{"compound": "ordered Hf0.5Ti0.5O2", "space_group": "C2/m", "system": "uniaxial [010] strain of +3%", "method": "DFT-PBE", "calculated band gap [eV]": 2.73, "experimental value": "Hf0.5Ti0.5O2 (orthorhombic, Pbcn): optical gap 3.42 eV (film, annealed, indirect allowed transition, XPS Hf:Ti 0.38:0.62, optical absorption)"}